[DFT-HSE06] 2H-WSe2 (P63/mmc), N on Se's site next to a vacancy of Se, 2H polytype, at the measured lattice, charge 0, C1 but nearly C3v symmetry: mean separation of the defect's nitrogen atom from 3 neighbouring tungsten atoms = 1.942 Å